Calculated properties

## carbon (Fd-3m, no. 227), substitutional In, charge 0, spin 1/2, about C3v symmetry, nucleus: C with 4 C at 1.52 to 1.55 Å, 5.41 Å from the atom with the most spin, mean of 3 alike
HSE06 hybrid DFT results
principal ¹³C hyperfine value (smallest in size): 3.98 MHz
principal ¹³C hyperfine value (middle in size): 4.09 MHz
principal ¹³C hyperfine value (largest in size): 7.68 MHz
core-polarization part of the isotropic ¹³C hyperfine coupling: -1.07 MHz

## 4H-silicon carbide, Hg dopant on a Si site, 4H polytype, charge -1, spin 1/2, on the hexagonal site of Si, about C1 symmetry, nucleus: C with 4 Si at 1.88 to 1.89 Å, 2.87 Å from the atom with the most spin
HSE06 hybrid DFT results
principal ¹³C hyperfine value (smallest in size): 5.24 MHz
principal ¹³C hyperfine value (middle in size): 5.37 MHz
principal ¹³C hyperfine value (largest in size): 29.2 MHz
core-polarization part of the isotropic ¹³C hyperfine coupling: -8.93 MHz